Computed values

When a (11$\bar{2}$0) slab of cesium thallium telluride CsTlTe (P3m1, #156) (film thickness 12.4 Å) is calculated with HISS+SOC, the calculated lowest direct bandgap is 1.592 eV.
When the Rh-Al-Ga compound Rh$_{8}$Al$_{5}$Ga$_{3}$ (P1, #1) is calculated with r2SCAN meta-GGA, the E$_{f}$ is -0.9 eV/atom.
When a two-dimensional (2D) nanosheet of Ge$_{2}$SeTe is calculated with rMS-RPBEl, the VBM depth below vacuum is 4.0 eV.
When a V$_{Ga}$[0] center (5-fold site) in La-Ir-Pd-Ga compound LaIrPdGa$_{2}$ (P4/nmm, #129) (30 atoms/cell) is calculated with r2SCAN meta-GGA, the DOS within ~0.4 eV of E$_{F}$ is 0.603 states/eV per atom.